Simulation summary

Within r2SCAN+rVV10, cubic KMgF3(100) on cubic CaS(100) is found to have a work of separation per unit area of 1.06 J/m², a shortest film–substrate distance of 2.51 Å and an interface dipole barrier of -0.419 eV.
Within r2SCAN+rVV10, P63/mmc Co(10-11) on Pnma CaSnO3(001) (remark: this method failed a lab check: work of separation) is found to have a work of separation per unit area of 2.03 J/m².
rhombohedral Ga2O3(01-12) on orthorhombic Zn2PN3(100) was studied in r2SCAN+rVV10, where its work of separation per unit area equals 2.64 J/m², its shortest film–substrate distance equals 1.94 Å and its interface dipole barrier equals 0.858 eV.
Within r2SCAN+rVV10, cubic NaBr(100) on cubic Mg3NF3(100), fit 2 is found to have a work of separation per unit area of 0.310 J/m², a shortest film–substrate distance of 2.49 Å and an interface dipole barrier of 0.407 eV.